Computed values

PBEsol gives niobium-site vanadium (14-fold site) in Ta3Nb4Fe (P4/mmm) (1 of 16 replaced) a substitution energy of 0.22 eV.
r2SCAN predicts that manganese-site titanium in NbMnRu2 (P4/mmm) (1 of 8 replaced) (remark: doubtful: it includes the strain energy of another functional's geometry) has a substitution energy of -1.20 eV.
r2SCAN gives indium-site gallium (10-fold site) in Ag4In5 (C2/m) (1 of 15 replaced) a substitution energy of 0.08 eV.
PET-OMat-S (machine-learned potential) gives Zn substituting for B in LiBC4N4 (P-43m) (1 in 4) a substitution energy of 2.60 eV.